Simulation summary

PtTa5 (space group C2/m, no. 12) (biaxial ε∥ = +0.75%, (100) plane) was studied in SevenNet-0 (machine-learned potential), where its energy difference ΔE with respect to the unstrained lattice equals 0.754 meV/atom and its direction-averaged in-plane stress σip (positive for tension) equals 0.912 GPa.
Within PET-OMAD-S (machine-learned potential), MgNZr3 (space group Pmmm, no. 47) (-3.6% biaxial strain parallel to (100), zero out-of-plane strain) is found to have an energy difference ΔE with respect to the unstrained lattice of 38.41 meV/atom and a direction-averaged in-plane stress σip (positive for tension) of -10.16 GPa.
Within GGA-PBEsol, LiNbO3-type ZnSnO3 (space group R3c) (+0.75% uniaxial strain along [0001]) is found to have an energy difference ΔE with respect to the unstrained lattice of 0.366 meV/atom and a uniaxial stress (+ tensile, − compressive) of 1.389 GPa.
Within rSCAN, AlSiP (space group P3m1) (-3% biaxial strain in the (0001) plane) is found to have an energy difference ΔE with respect to the unstrained lattice of 25.57 meV/atom and a direction-averaged in-plane stress σip (positive for tension) of -6.881 GPa.
Sr2HfPtO6 (space group C2/m) (+3% biaxial strain in the (001) plane, other dimensions held) was studied in SevenNet-l3i5 (machine-learned potential), where its energy difference ΔE with respect to the unstrained lattice equals 25.60 meV/atom and its direction-averaged in-plane stress σip (positive for tension) equals 9.660 GPa.
Within EAM (force field), copper (space group Fm-3m, no. 225) (biaxial ε∥ = +0.5%, (110) plane) is found to have an energy difference ΔE with respect to the unstrained lattice of 0.430 meV/atom and a direction-averaged in-plane stress σip (positive for tension) of 1.163 GPa.
Within GGA-PBEsol, aluminum thiophosphate (space group I-4, no. 82) (biaxial ε∥ = -3%, (001) plane) is found to have an energy difference ΔE with respect to the unstrained lattice of 2.581 meV/atom and a direction-averaged in-plane stress σip (positive for tension) of -0.628 GPa.
Within GGA-PBEsol, 3C-silicon carbide (+1.5% biaxial strain parallel to (110), zero out-of-plane strain) is found to have an energy difference ΔE with respect to the unstrained lattice of 8.248 meV/atom and a direction-averaged in-plane stress σip (positive for tension) of 8.266 GPa.
Within PET-OMAD-S (machine-learned potential), dihafnium silicide (space group I4/mcm, no. 140) (biaxial ε∥ = -1.2%, (001) plane) is found to have an energy difference ΔE with respect to the unstrained lattice of 3.799 meV/atom and a direction-averaged in-plane stress σip (positive for tension) of -2.843 GPa.
Within vdW-DF-C09, BaLaAgS3 (space group Cmcm) (-1.5% uniaxial strain along [001]) is found to have an energy difference ΔE with respect to the unstrained lattice of 1.432 meV/atom and a uniaxial stress (+ tensile, − compressive) of -1.247 GPa.
Within MACE-MPA-0 (machine-learned potential), A15 IrNb3 (biaxial ε∥ = -0.5%, (001) plane) is found to have an energy difference ΔE with respect to the unstrained lattice of 1.053 meV/atom and a direction-averaged in-plane stress σip (positive for tension) of -1.950 GPa.
As2Ba2MnO2Zn2 (space group I4/mmm, no. 139) (biaxial ε∥ = +1%, (001) plane) was studied in PET-OMat-S (machine-learned potential), where its energy difference ΔE with respect to the unstrained lattice equals 1.724 meV/atom and its direction-averaged in-plane stress σip (positive for tension) equals 1.352 GPa.